Computed values

formula & system & method & remark & result \\
\hline
chlorinated (-111) surface of monoclinic HfO2 with terminal and bridging Cl coverages of 2.3 and 6.9 nm⁻², respectively & reaction Cl* + MoF6 → F* + MoF5Cl, 1.31 nm² cell, gas at 10 Pa & transition-state theory on ωB97M-V//r2SCAN+rVV10 & r2SCAN+rVV10 missed its lab check on sticking probabilities; includes the strain of a crowded layer; the saddle covers only part of the step & base-10 logarithm of the per-site net rate in s⁻¹ at 150 °C, assuming no competing reactions -7.4; base-10 logarithm of the per-site net rate in s⁻¹ at 250 °C, assuming no competing reactions -6.2; base-10 logarithm of the per-site net rate in s⁻¹ at 350 °C, assuming no competing reactions -5.3; base-10 logarithm of the per-site net rate in s⁻¹ at 450 °C, assuming no competing reactions -4.7 \\
clean tungsten (110) surface & reaction [C6H6N]* + HfCp2Cl2 → Cl* + [C6H6N]Hf(C5H5)2Cl* (HfCp2Cl2 = dichlorobis(cyclopentadienyl)hafnium) at a full inhibitor layer of aniline (bound by aniline → C6H6N* + ½ H2; 2.7 per nm²), 1.48 nm² cell, gas at 10 Pa & transition-state theory on optB88-vdW//r2SCAN+rVV10 & not checked against measurements; an unconfirmed saddle; the product can fall back, so it assumes a further step that takes 1 s; with estimated vibrations & base-10 logarithm of the per-site net rate in s⁻¹ at 150 °C, assuming no competing reactions -5.5; base-10 logarithm of the per-site net rate in s⁻¹ at 250 °C, assuming no competing reactions -5.3; base-10 logarithm of the per-site net rate in s⁻¹ at 350 °C, assuming no competing reactions -6.8 \\
amorphous SiO2 with 4.1 OH per 100 Å² of surface & reaction [C6H5O3P]H* + MoO2Cl2 → [C6H5O3P]MoO2Cl* + HCl at a full inhibitor layer of phenylphosphonic acid (bound by PhPO3H2 + OH* → PC6H6O3* + H2O; 3.4 per nm²), 1.45 nm² cell, gas at 10 Pa & transition-state theory on HSE06-D3(BJ)//r2SCAN+rVV10 & not checked against measurements; one patch of a glass that a learned potential made; the slab has a lower form; with estimated vibrations & base-10 logarithm of the per-site net rate in s⁻¹ at 250 °C, assuming no competing reactions -2.4; base-10 logarithm of the per-site net rate in s⁻¹ at 400 °C, assuming no competing reactions -2.0; base-10 logarithm of the per-site net rate in s⁻¹ at 550 °C, assuming no competing reactions -1.8 \\
bare TiN(100) & reaction ZrCp(NMe2)3 → Zr(C5H5)(NMe2)2* + NMe2* (ZrCp(NMe2)3 = (cyclopentadienyl)tris(dimethylamido)zirconium) at a full inhibitor layer of aniline (bound by aniline → C6H6N* + ½ H2; 4.5 per nm²), 1.78 nm² cell, gas at 10 Pa & transition-state theory on optB88-vdW//r2SCAN+rVV10 & not checked against measurements; from a constrained structure, not a true saddle; its electronic state is in doubt; the final products' energy is unknown; the inhibitors move aside, over an unknown barrier; with estimated vibrations & base-10 logarithm of the per-site net rate in s⁻¹ at 150 °C, assuming no competing reactions -56.7; base-10 logarithm of the per-site net rate in s⁻¹ at 250 °C, assuming no competing reactions -47.2; base-10 logarithm of the per-site net rate in s⁻¹ at 350 °C, assuming no competing reactions -40.7 \\
bare Ru(0001) & reaction Ru(tmm)(CO)3 → Ru(tmm)(CO)2* + CO* (Ru(tmm)(CO)3 = tricarbonyl(trimethylenemethane)ruthenium) at a full inhibitor layer of diethyl disulfide (bound by Et2S2 → 2 C2H5S*; 2.5 per nm²), 1.57 nm² cell, gas at 10 Pa & transition-state theory on rev-vdW-DF2//r2SCAN+rVV10 & not checked against measurements; from a constrained structure, not a true saddle; the inhibitors move aside, over an unknown barrier; the product can fall back, so it assumes a further step that takes 1 s; the top may be a constrained point on the way into the layer; with estimated vibrations & base-10 logarithm of the per-site net rate in s⁻¹ at 150 °C, assuming no competing reactions -10.1; base-10 logarithm of the per-site net rate in s⁻¹ at 250 °C, assuming no competing reactions -8.4; base-10 logarithm of the per-site net rate in s⁻¹ at 350 °C, assuming no competing reactions -8.0 \\
clean copper (111) surface & reaction Al(iBu)3 → C12H26Al* + H* (by C-H scission; Al(iBu)3 = triisobutylaluminium) at a full inhibitor layer of aniline (bound by aniline → C6H6N* + ½ H2; 5.4 per nm²), less one molecule per cell,, 1.48 nm² cell, gas at 10 Pa & transition-state theory on optB88-vdW//r2SCAN+rVV10 & not checked against measurements; assumes that the H is carried off; with estimated vibrations & base-10 logarithm of the per-site net rate in s⁻¹ at 150 °C, assuming no competing reactions -11.4; base-10 logarithm of the per-site net rate in s⁻¹ at 250 °C, assuming no competing reactions -9.7; base-10 logarithm of the per-site net rate in s⁻¹ at 350 °C, assuming no competing reactions -8.5 \\
model of the native oxide film on cobalt, wurtzite CoO(0001) with bridging OH at a surface density of 5.7 nm⁻² & reaction Ru(tmm)(CO)3 → C7H5O3Ru* + H* (by C-H scission, and then H2O leaves to the gas; Ru(tmm)(CO)3 = tricarbonyl(trimethylenemethane)ruthenium) at a full inhibitor layer of (dimethylamino)trimethylsilane (bound by SiMe3(NMe2) + H* → SiC3H9* + C2H7N; 2.8 per nm²), 1.40 nm² cell, gas at 10 Pa & transition-state theory on optB88-vdW//r2SCAN+rVV10 & not checked against measurements; an unconfirmed saddle; this method nearly closes the oxide's gap; with estimated vibrations & base-10 logarithm of the per-site net rate in s⁻¹ at 150 °C, assuming no competing reactions -37.5; base-10 logarithm of the per-site net rate in s⁻¹ at 250 °C, assuming no competing reactions -29.8; base-10 logarithm of the per-site net rate in s⁻¹ at 350 °C, assuming no competing reactions -24.5 \\